First-principles data

| Compound | Space group | System | Functional | Remark | Result |
|---|---|---|---|---|---|
| tetragonal Ta | P42/mnm, #136 | interstitial ruthenium diffusion | RPBE on r²SCAN geometries | not checked against measurements | dissolution energy of Ru at the rate-limiting saddle point (reference: bulk ruthenium) 3.20 eV |
| hexagonal TiB2 | P6/mmm, #191 | interstitial tungsten diffusion | PBEsol on r²SCAN geometries | not checked against measurements; may not be converged with the cell's size | dissolution energy of W at the rate-limiting saddle point (reference: bulk tungsten) 14.78 eV |
| Zr | P63/mmc | Ni migration by the interstitial mechanism | RPBE on r²SCAN geometries | not checked against measurements | dissolution energy of Ni at the rate-limiting saddle point (reference: bulk nickel) 1.01 eV |
| WSi2 | I4/mmm | In migration by the interstitial mechanism | RPBE on r²SCAN geometries | not checked against measurements; may not be converged with the cell's size; a lower, disordered structure isn't counted | dissolution energy of In at the rate-limiting saddle point (reference: bulk indium) 10.12 eV |
| MoSi2 | I4/mmm | Au migration by the interstitial mechanism | r²SCAN | not checked against measurements; may not be converged with the cell's size | dissolution energy of Au at the rate-limiting saddle point (reference: bulk gold) 7.40 eV |
| hexagonal ZrB2 | P6/mmm, #191 | interstitial nickel diffusion | RPBE on r²SCAN geometries | not checked against measurements; may not be converged with the cell's size | dissolution energy of Ni at the rate-limiting saddle point (reference: bulk nickel) 7.34 eV |